DFT results

Q: What does PET-OMat-S (machine-learned potential) give for the zirconium niobium carbide ZrNbC₂ [R3m] (remark: without LO-TO splitting)?
A: The highest Γ-point phonon frequency is 653 cm^-1.

Q: What does HSEsol give for Sc2AlSi2 [P4/mbm] (remark: doubtful)?
A: The density of states within about 0.2 eV of the Fermi energy is 0.249 states/eV per atom.

Task: estimate the DFT (PBEsol) result for Ga₂SbB₂P₅ [Cm].
Answer: crystallographic density Dx 3.846 g cm⁻³, average nearest-neighbour interatomic distance 2.110 Å, cell length a 22.48 Å, lattice parameter b 3.524 Å, lattice constant c 4.794 Å and conventional unit-cell parameter β 95.54 °

Q: What does rMGGAC give for In2SSe2 [R-3m]?
A: The electron effective mass is 0.31 m_0.

Task: estimate the SCAN result for the barium zinc tungsten selenide Ba₂ZnWSe₆ [Fm-3m] (remark: doubtful: it includes the strain energy of another functional's geometry).
Answer: formation energy -0.97 eV per atom

Task: estimate the PET-MAD-S 1.6 (machine-learned potential) result for the scandium hafnium nitride ScHf₂N₃ [P-3m1].
Answer: single-crystal elastic constant C44 178.2 GPa, Poisson's ratio (Hill) 0.222, longitudinal wave speed cL in a polycrystal 6.340 km/s, polycrystalline transverse sound velocity 3.789 km/s and θD^el 552.5 K

Q: What does HSE06 hybrid DFT give for SrPbHf₂S₄O₂ [Imm2] (remark: doubtful: it includes the strain energy of another functional's geometry)?
A: The energy of mixing ΔE_mix (reference states: SrPbHf₂O₆ and SrPbHf₂S₆, both in space group Imm2) is 0.765 meV per atom.

Q: What does HSE06 hybrid DFT give for AlS (aluminum monosulfide) [Pnnm]?
A: The calculated bandgap is 2.68 eV.

Task: estimate the r2SCAN meta-GGA result for AlPO3Se [P1].
Answer: formation energy -2.18 eV per atom

Q: What does RPA@r²SCAN give for LiZnAsO₄ [I-4]?
A: The formation energy is -1.83 eV per atom.

Task: estimate the DFT (PBEsol) result for the magnesium aluminum tin oxide MgAl₂SnO₆ [R3] ((0001) plane strained biaxially by +0.5%).
Answer: strain energy per atom 0.688 meV per atom and ⟨σ∥⟩ (tension positive) 2.244 GPa

Q: What does r2SCAN meta-GGA give for La3NiAg2 [P4/mmm] (on the lattice of Y3NiAg2)?
A: The lowest zone-centre optic mode frequency (negative when imaginary) is 40.20 cm^-1.